Calculated properties

According to HSE, Se replacing a dangling-bond N atom whose three back-bonds go to Ga, near the Al₂SiO₅/GaN(0001) interface (1.2 Å deep in GaN, interface 2, N-face (0001̄) GaN/Al₂SiO₅) (remark: one site in one model; a metastable level; includes a wider rearrangement of the stack; the carrier is trapped on other atoms nearby; this method missed its lab check) has a (+1/0) charge transition level above the VBM of GaN of 0.80 eV.
According to HSE06 ΔSCF, a Si atom (bonded to 3 C at 1.84 to 1.87 Å and 1 O at 1.84 Å; 1.9 Å from the defect's centre; 2.3 Å into the 4H-SiC from the interface) at a C vacancy (charge +2; 2.2 Å into the 4H-SiC from the interface) in a stack of SiO₂/4H-SiC(112̄0) (remark: atoms' shifts narrowly missed their lab check; one small model of the interface; atoms move off their sites; the frozen core made Si's shifts 12% too large in test molecules) has a defect-induced shift in the Si 2p binding energy of the same atom of 1.86 eV.
According to DD-r²SCAN + one-dimensional multiphonon theory with HSE06 coupling, Hᵢ–S_O in monoclinic HfO₂ (on O bonded to 3 Hf at 2.08 Å on average, magnetization 1 μB per cell at charge 0 and 0 μB per cell at charge -1) (remark: one charge is never the lowest (negative U); from an extrapolated curve; depends on where the coupling is taken; such values missed their lab check badly, and real capture can be far faster) has a direct multiphonon electron capture cross-section at 300 K, charge state 0 of 1.1e-17 cm².
According to r²SCAN, a Si dangling bond (backed by two Si and one Ge, a centre of the Pb family) with added NH2 near the interface of SiO₂ on Si₀.₇₅Ge₀.₂₅(001) coherently strained to Si (depth in Si₀.₇₅Ge₀.₂₅ = 0.9 Å, relative to interface 1) (remark: one site in one model; the site was built around H, so may be tight; a lower structure may be missing; not checked against measurements) has a binding energy of NH₂ at the defect relative to a free NH₂ radical (positive if bound), same charge 0 before and after of 3.72 eV, a binding energy of NH₂ (positive for bound) referenced to the free NH₂ radical, E_F at the valence-band maximum of Si₀.₇₅Ge₀.₂₅ of 3.72 eV, a binding energy of NH₂ relative to the free radical (positive = bound), Fermi energy at the Si₀.₇₅Ge₀.₂₅ gap centre of 3.72 eV and a ΔE_b (positive if bound) relative to a free NH₂ radical for E_F = E_CBM(Si₀.₇₅Ge₀.₂₅) of 3.49 eV.
According to r²SCAN with semicore states, an O atom (bonded to 2 In, 1 Ga and 1 Zn at 1.86 to 2.45 Å) in amorphous In-Ga-Zn oxide (In:Ga:Zn = 2:3:1) (defect-free, quenched sample 8) (remark: such values missed their lab check; a learned potential made the glass) has a ¹⁷O quadrupolar coupling constant C_Q of -1.20 MHz.
According to ωB97M-V/SMD//B3LYP-D4, Ge–N bond scission by HF(aq) in the GeF₃-NH₂ cluster model of an oxidized Ge nitride surface (1 M etchant, 3 more waters treated explicitly, associative channel) (remark: this method missed its lab check) has a fourth-TS Gibbs energy measured from the separated reactants, Ge-N breaks and 3 H transfers, 25 °C of -7.6 kJ/mol and a free energy of the product complex with respect to the isolated reactants at 25 °C of -99.2 kJ/mol.
At the rev-vdW-DF2//r²SCAN+rVV10 level, the reaction O-H* + WF6 → O-WF5* + HF (first ligand exchange) on AlN(101̄0) with adsorbed OH (one per top Al) and H (one per top N) (0.93 nm² simulation cell) (remark: not checked against measurements) shows an energy change on going from the separated reactants to the separated products of -0.36 eV, a reaction energy to the adsorbed product state, referenced to the separated reactants, before desorption of -1.02 eV and a product desorption energy of 0.66 eV.
At the r²SCAN with a full core hole level, an O atom (neighbours Ga at 1.86 Å (which has 4 O), In at 2.05 Å (4 O), In at 2.37 Å (6 O); 2.42 Å from the defect) at an O vacancy (charge 0; the missing O was bonded to 2 In and 1 Ga; nearest metals In at 1.6 Å, Ga at 1.6 Å, In at 2.3 Å, In at 3.2 Å and Ga at 3.5 Å) in non-crystalline In-Ga oxide of metal composition In:Ga = 3:1 (broadening = 1 eV, energy calibrated to expt. ZnO peak) (remark: not checked against measurements; a learned potential made the glass) shows an O K-edge absorption intensity at the top of peak 1 of 4 (as a cross section) of 0.55 Mb, a σ_peak (O K-edge, 2nd of 4 peaks) of 0.90 Mb, an O K-edge XANES peak cross-section (peak 3 of 4) of 0.80 Mb and an absolute height of the 4th of 4 oxygen K-edge XAS peaks of 0.63 Mb.
At the ωB97M-V//ωB97X-D3(BJ) level, the protonolysis reaction Hf(OH)₃I(g) + H₂O(g) → Hf(OH)₄(g) + HI(g) (remark: this method missed its lab check on activation energies; the saddle lies below the separated products) shows an activation enthalpy at 298 K relative to the separated reactants on the singlet surface of 19.5 kJ/mol.
At the r²SCAN+rVV10 level, polar Pca2₁ HfO₂ with cation-site fractions of 6.25% Ba and 6.25% Mo (zero stress, single Hf₂₈Ba₂Mo₂O₆₄ SQS, homogeneous polarization switching via Pbcm, O ions crossing the cation planes) shows a transition-state volume per cation of 33.45 Å^3 and a calculated VBM–CBM gap (at the transition state) of 1.93 eV.
According to transition-state theory on RPBE with r²SCAN+rVV10's prefactor, a single Cu adatom at a square-microfacet (A-type) step on the Ag(111) surface (remark: the same calculation in r2SCAN+rVV10 missed its lab check on barriers; the prefactor is assumed, and may be tenfold off) has a step-edge exchange rate per path for adatom descent at 25 °C of 4e+08 s⁻¹, a step-edge exchange rate per path for adatom descent at 100 °C of 2.2e+09 s⁻¹, a step-edge exchange rate per path for adatom descent at 250 °C of 1.6e+10 s⁻¹ and a step-edge exchange rate per path for adatom descent at 400 °C of 4.6e+10 s⁻¹.
At the r²SCAN+rVV10 on r²SCAN geometries level, an Cd atom dissolved interstitially in amorphous Si₃N₄ (0 charge state, average over supercells) (remark: not checked against measurements; a learned potential made the glass; the guest binds to a flaw of the glass in some cells; a lower path may be missing) shows a diffusion barrier for 10 Å of travel starting at the global-minimum site of 5.04 eV.
At the r²SCAN+rVV10//rev-vdW-DF2 level, the reaction SiCl4* → SiCl3* + Cl* on Si-terminated NiSi2(111) precovered with 8.7 Cl per nm² (1.15 nm² cell) (remark: the same calculation in rev-vdW-DF2 missed its lab check on clean surfaces' barriers; the surface itself rearranges; the barrier may be too high, as the path starts above the reactants' lowest state; the layer rearranges into a higher form than its reference, and a lower one may exist; the barrier may be too low, as DFT didn't follow the whole path) shows a forward activation barrier from the adsorbed reactant of 3.35 eV.
At the rev-vdW-DF2 level, the sublimation Al2(CH2SiMe3)4(dmae)2(s) → Al2(CH2SiMe3)4(dmae)2(g) (CH2SiMe3 has SMILES C[Si](C)(C)[CH2-]) (hypothetical molecular crystal isostructural with its indium counterpart, space group C2/c, 2 formula units per primitive cell) (remark: this method missed its lab check on differences between like compounds; this functional's sublimation energies depend on the pseudopotentials) shows a sublimation energy excluding zero-point and thermal contributions of 180.3 kJ/mol, an enthalpy of sublimation at 298 K, estimated as the static sublimation energy minus 2RT of 175.3 kJ/mol, an energy cost of breaking up the lattice into free molecules without geometry relaxation of 188.0 kJ/mol and a ΔE_relax (isolated molecule, crystal geometry → optimized geometry) of -7.7 kJ/mol.
According to harmonic transition-state theory on rev-vdW-DF2, the surface reaction Mo((CH₃)₃CN)2(NH₂)* → Mo((CH₃)₃CN)2* + NH₂* on β-Mo₂N(001) with mixed Mo/N termination (remark: this method missed its lab check on barriers; the program warned about an electronic state) has a decadic logarithm of the forward rate coefficient in s⁻¹ at 200 °C of 8.1, a decadic logarithm of the forward rate coefficient in s⁻¹ at 300 °C of 9.2, a decadic logarithm of the forward rate coefficient in s⁻¹ at 400 °C of 9.9 and a log10(k_rev/s⁻¹) at 300 °C, per site at unit coverages of 6.9.
At the r²SCAN+rVV10 level, the etch step (*Ge)(*GeH)2GeF + F2(g) → (*Ge)(*GeH)GeF2 + *GeHF (F2 breaking the Ge-Ge chain bond) on Ge(110), with one H on each top Ge atom (1.36 nm² cell) (remark: its k-points omit Γ, so the gap may be too wide) shows a highest occupied level of the slab relative to the vacuum level before reaction of -5.18 eV and a position of the slab's lowest empty level prior to reaction, with the vacuum level set to zero of -3.05 eV.
At the rev-vdW-DF2 level, N(CH3)2 adsorbed on Al-terminated D023-ZrAl3(110) (remark: this method missed its lab check) shows an E_f [CH₄(g)/NH₃(g)/H₂(g) reference] of 0.26 eV.
According to HSE06 on r²SCAN+rVV10 geometries, Hf₀.₅Zr₀.₅O₂ in the tetragonal P42/nmc phase (polar-phase (011) in-plane lattice, ε_∥ = -3%, this phase in its lowest-energy epitaxial orientation, single quasirandom Hf₁₆Zr₁₆O₆₄ supercell) (remark: the same calculation in r2SCAN+rVV10 missed its lab check; the tetragonal cell is distorted, and is tetragonal only on average) has an energy difference from the polar Pca2_1 film, E − E_film(Pca2_1) of -73.8 meV per formula unit.
According to r²SCAN+rVV10, one S atom on free-standing monolayer h-BN with a six-atom hole (one ring) (remark: r2SCAN+rVV10 missed the one such barrier measured; the atom falls into the opening, which then holds it; leaving the opening costs more) has a barrier to cross the sheet from the site where it first adsorbs of 0.00 eV.
At the HSE06 on r²SCAN+rVV10 geometries level, an antiparallel bilayer of H-WTe2 in AbA CbC stacking (stacking written from the bottom layer up, anion sites capitalized) (remark: not checked against measurements) shows a calculated VBM–CBM gap of 1.47 eV.
According to r²SCAN on HSE06 geometries, As on Ge's site next to N on O's site in rutile GeO2 [P42/mnm] (charge +1, spin 1/2, about Cs symmetry, nucleus: Ge with 5 O at 1.86 to 1.88 Å and 1 N at 1.97 Å, 1.97 Å from the atom with the most spin) (remark: the isotropic part lacks core polarization) has a ⁷³Ge isotropic HF parameter a of 11.0 MHz and a ⁷³Ge dipolar hyperfine constant T (A∥ = a_iso + 2T) of 0.46 MHz.
At the HSE06 ΔSCF level, an O atom (bonded to 3 Zn at 1.97 to 2.00 Å and 1 In at 2.27 Å; 4.6 Å from the defect's centre; 3.3 Å into the amorphous InGaZn4O7 from the interface) at an O vacancy with added N (charge +1; 0.2 Å into the amorphous HfO2 from the interface) in a stack of non-crystalline HfO₂ layer over a non-crystalline InGaZn₄O₇ underlayer (remark: atoms' shifts narrowly missed their lab check; one small model of the interface) shows a defect-induced shift in the O 1s binding energy of the same atom of 0.10 eV.
According to optB88-vdW//rev-vdW-DF2, adsorbed CHOH on Rh(111) (cyclopentadienyl precoverage 1.9 nm⁻²) (periodic surface cell of 1.57 square nanometres) (remark: the same calculation in rev-vdW-DF2 missed its lab check on clean surfaces; the clean surface's cell may differ in width) has a change in adsorption energy relative to the clean surface (positive = weaker binding) of 0.01 eV.
At the optB88-vdW//rev-vdW-DF2 level, Al(CH3CH(CH2)CH3)Cl adsorbed on Al/Cu-terminated θ-CuAl2(101) (remark: the same calculation in rev-vdW-DF2 missed its lab check) shows a formation energy relative to Al(s), CH₄(g), HCl(g) and H₂(g) of 0.18 eV.